DFT results

When tetragonal cesium rhodium arsenide CsRh2As2 (I4/mmm) is calculated with PBE, the cell volume per atom is 24.5 Å3/atom.
When orthorhombic thallium uranium oxide Tl2U2O7 (Imma) is calculated with PBEsol, the cell volume per atom is 17.3 Å3/atom.
We ran r2SCAN on orthorhombic ReMn5Os4 intermetallic (Cmmm) and found that its cell volume per atom is 13.5 Å3/atom.
When tetragonal manganese iron cobalt germanide MnFeCo4Ge2 (P4/mmm) is calculated with r2SCAN, the cell volume per atom is 11.5 Å3/atom.